We ran r²SCAN on HSE06 geometries on Cr on Zn's site in wurtzite ZnO (P63mc) (charge +2, spin 1, about C3v symmetry) and found that its total chromium spin population is 1.85 electrons, its total oxygen spin population is 0.11 electrons and its total zinc spin population is 0.04 electrons.
When Cr on Si's site in β-Si3N4 (P63/m) (charge 0, spin 1, about Cs symmetry) is calculated with HSE06, the total chromium spin population is 1.92 electrons, the total nitrogen spin population is 0.03 electrons and the total silicon spin population is 0.05 electrons.
When Cr on Ga's site in InGaZnO4 (P2/m) (Ga and Zn ordered in rows, charge +1, spin 1, about Cs symmetry) is calculated with PBEsol on HSE06 geometries, the total chromium spin population is 1.82 electrons, the total gallium spin population is 0.01 electrons, the total indium spin population is 0.01 electrons, the total oxygen spin population is 0.15 electrons and the total zinc spin population is 0.01 electrons.
We ran HSE06 on Cr at the Ga position (Cr_Ga) in β-Ga₂O₃ (+2 charge state, spin-1/2, at the Ga site with 4 O neighbors at an average distance of 1.84 Å, near-Cs symmetry) and found that its total chromium spin population is 1.00 electrons, its total gallium spin population is 0.02 electrons and its total oxygen spin population is -0.02 electrons.
When Cr at the Hf position (Cr_Hf) in monoclinic HfO₂ (P2₁/c) (q = 0, S = 1, approximate C1 symmetry) is calculated with DD-PBE0 on HSE06 geometries, the total chromium spin population is 2.06 electrons, the total hafnium spin population is 0.02 electrons and the total oxygen spin population is -0.08 electrons.